Computed values

## the reaction Al(N(CH3)2)2* → Al(N(CH3)2)* + N(CH3)2* on Al/Cu-terminated θ-CuAl2(101)
rev-vdW-DF2 results
remark: the surface itself rearranges
aluminum-nitrogen distance in the activated complex (bond being broken): 2.91 Å
magnitude of the imaginary frequency at the transition state in the rigid-slab approximation: 56 cm^-1
Q$_{ads}$^TS (Bader, net): -0.62 e
ΔE$_{ZPE}$‡ for the forward reaction: -0.04 eV

## reaction AlH2(N(CH3)3)* → AlH2* + N(CH3)3* on Al-terminated D023-ZrAl3(110)
rev-vdW-DF2 results
aluminum-nitrogen distance in the activated complex (bond being broken): 3.02 Å
magnitude of the imaginary frequency at the transition state in the rigid-slab approximation: 54 cm^-1
Q$_{ads}$^TS (Bader, net): -0.57 e
ΔE$_{ZPE}$‡ for the forward reaction: -0.04 eV

## reaction Al(iPr-amd)(CH3)* → Al(CH3)* + iPr-amd* on Co(0001), iPr-amd: N,N'-diisopropylacetamidinate
rev-vdW-DF2 results
aluminum-nitrogen distance in the activated complex (bond being broken): 2.96 Å
magnitude of the imaginary frequency at the transition state in the rigid-slab approximation: 42 cm^-1
Q$_{ads}$^TS (Bader, net): 0.50 e
ΔE$_{ZPE}$‡ for the forward reaction: -0.03 eV